Computed values

| compound | space group | case | theory | remark | result |
|---|---|---|---|---|---|
| Au | Fm-3m, #225 | unsupported Ø 0.48 nm nanowire with [110] axial orientation, made, 3 atoms in one repeat length | DFT (r2SCAN) | this method missed its lab check on elements' work functions | workfunction ϕ 5.43 eV |
| free-standing (110) slab of tetragonal (P42/nmc) Hf$_{0.5}$Zr$_{0.5}$O$_2$ with 8 cation layers | - | indexed on a 3.6 × 3.6 × 5.2 Å cell, Hf and Zr in alternate planes, in-plane lattice relaxed, with areas as cut, bare | HSE06 on r2SCAN+rVV10 geometries | not checked against measurements; the k-mesh can miss a band edge | mean IE of the two faces 8.37 eV; mean of the top- and bottom-surface EAs 3.24 eV; calculated electronic band gap (counting any surface states) 5.13 eV |
| Sc/Ta-codoped Hf$_{0.5}$Zr$_{0.5}$O$_2$ in the antipolar Pbca phase, 12.5 cation% Sc and 12.5 cation% Ta | - | stress-free, Hf$_{12}$Zr$_{12}$Sc$_4$Ta$_4$O$_{64}$ SQS supercell, one configuration | r2SCAN+rVV10 | - | effective coordination number of Sc 6.7; mean Sc bond length 2.159 Å; effective coordination number of Hf 6.8; mean Hf bond length 2.132 Å; effective coordination number of Zr 6.8; mean Zr bond length 2.142 Å |
| wurtzite CdSe | - | ruthenium in an interstitial position | hybrid DFT (HSE06) | a lower state may be missing; a further charge may be stable; this method missed its lab check | highest stable charge state 2 e; lowest stable charge state 0.00 e |
| wurtzite GaN | P6$_3$mc, #186 | gallium-site iron complexed with a vacancy on the nitrogen sublattice, Q = +1, S = 5/2, point group ~Cs | r2SCAN on HSE06 geometries | - | total spin-up minus spin-down population of the Fe atoms 3.92 electrons; total spin-up minus spin-down population of the Ga atoms 0.28 electrons; total spin-up minus spin-down population of the N atoms 0.81 electrons |
| gaseous Sn(OMe)⁻ | - | triplet, anion of: methoxotin | ωB97X-D3(BJ) | - | distance between Sn and O 2.080 Å |
| clean GaP(110) surface | - | reaction Al(CH3)3(g) → Al(CH3)2* + CH3* (dissociative adsorption; Al(CH3)2 goes to the P atom and CH3 to the Ga atom) at two bonded surface atoms (bare Ga and bare P), 1.25 nm² supercell | HSE06-D3(BJ)//r2SCAN+rVV10 | r2SCAN+rVV10 missed its lab check on barriers | energy barrier relative to the adsorbed reactants 0.06 eV; transition-state energy relative to the separated reactants -1.42 eV; barrier ΔE‡ to the back reaction 0.31 eV; overall activation energy (maximum energy increase from any state to any later state) 0.06 eV |
| oxygen vacancy (V_O) close to the interface between amorphous ZrO$_2$ and amorphous SiO$_2$ | - | site in the amorphous SiO$_2$ film, 3.1 Å off interface 1, CN = 2 (Si), electron chemical potential at the a-ZrO$_2$ VBM, with respect to O$_2$ molecules | DFT (r2SCAN) | one site in one model; not checked against measurements | formation energy for a defect charge of +2 2.11 eV; formation energy for a defect charge of +1 4.55 eV; formation energy for a defect charge of 0 6.18 eV |
| BHCl adsorbate on Mo(110) | - | - | rev-vdW-DF2 | this method missed its lab check | E$_f$ [BH$_3$(g)/HCl(g)/H$_2$(g) reference] -2.99 eV |
| NH adsorbed on hydroxylated α-cristobalite SiO$_2$(101) with 4.9 single Si–OH groups per nm² | - | non-dissociative adsorption, θ = 0.61 nm⁻² | HSE06-D3//r2SCAN+rVV10 | the same calculation in r2SCAN+rVV10 missed its lab check; at best metastable, as a reacted form is lower in r2SCAN+rVV10 | adsorption energy E$_{ads}$ (negative = exothermic) -0.36 eV |
| bare W(110) | - | reaction Hf(NMe2)4 → C8H23HfN4* + H* (by C-H scission; Hf(NMe2)4 = tetrakis(dimethylamido)hafnium) at a full inhibitor layer of (dimethylamino)trimethylsilane (bound by SiMe3(NMe2) → SiC5H14N* + ½ H2; 2.0 per nm²), 1.48 nm² cell | optB88-vdW//r2SCAN+rVV10 | not checked against measurements; an unconfirmed saddle; the inhibitors move aside, over an unknown barrier | transition-state energy relative to the separated reactants 0.12 eV; activation energy from the adsorbed state 1.02 eV; shift of the transition-state energy by the inhibitor, inhibited less uninhibited surface, each at its best site 3.05 eV |
| sapphire (Al$_2$O$_3$) | - | aluminum-site gold, net charge +2 per defect, number density 1 x 10^20/cm^3, scattering by free charge carriers excluded | PBEsol (partly with r2SCAN force constants) + T-matrix and Boltzmann transport | the same calculation in r2SCAN missed its lab check on dopants that give free carriers | average phonon-defect scattering rate at 2 THz due to the mass difference only 6.2 ns⁻¹; average phonon-defect scattering rate at 3 THz due to the mass difference only 130 ns⁻¹; average phonon-defect scattering rate at 4 THz due to the mass difference only 460 ns⁻¹; average phonon-defect scattering rate at 6 THz due to the mass difference only 72 ns⁻¹; average phonon-defect scattering rate at 8 THz due to the mass difference only 66 ns⁻¹; average phonon-defect scattering rate at 12 THz due to the mass difference only 39 ns⁻¹ |
| sinoite (Si$_2$N$_2$O) | - | interstitial fluorine (F$_{i}$) diffusion, path: the lowest for long-range travel along one line, charge -1 | DFT-PBEsol | not checked against measurements | activation barrier for hopping 0.89 eV; ΔV$_m$ (> 0 if the migration barrier rises under compression) 2.5 Å³; ∂E$_m$/∂ε$_{biax}$ in the (001) plane, tensile strain positive -48 meV/%; strain sensitivity of the diffusion (migration) barrier, ∂E$_m$/∂ε, uniaxial stress along [100], tension positive -68 meV/% |
| zinc-blende GaAs | F-43m | vacancy of Ga, net spin 1 μB at charge -2 and 0 μB at charge -3 | DD-r2SCAN | such values missed their lab check | vertical photoluminescence energy for electron capture at charge -2 0.36 eV; Franck-Condon photoionization energy for hole release from charge -2 0.99 eV |
| freestanding ZrO$_2$ membrane with (101) faces and 8 cation layers, derived from the polar oIII polymorph (Pca2_1) | - | polar axis along c, 5 H$_2$O adsorbed on each surface per 37 Å² cell | r2SCAN+rVV10 | not checked against measurements; it may have no barrier to the lower form; only metastable | mean bond distance from O to its 3 nearest-neighbor cations at the surface the polarization points toward 2.10 Å; average Bader charge of O_3c on the P+ surface -1.32 e; mean bond distance of OH with 1 neighboring cation at the surface with positive polarization charge 2.13 Å; average net Bader charge of 1-fold cation-coordinated OH at the positive polar surface -0.70 e; mean metal–OH distance for OH bonded to 2 metal atoms at the positive polar face 2.17 Å; average QTAIM charge of OH with 2 cation neighbors at the surface with positive polarization charge -0.69 e |
| melt-quenched amorphous InGaZnO$_4$ (quench rate 3 K/ps) | - | O atom (bonded to 1 In, 1 Ga and 1 Zn at 1.82 to 2.11 Å), no defects, quench #4 | DFT (r2SCAN) | such values missed their lab check; a learned potential made the glass; the sign means little, as η is near 1 | oxygen-17 quadrupolar coupling C_Q 3.86 MHz; asymmetry η$_Q$ of the quadrupole coupling tensor 0.92 |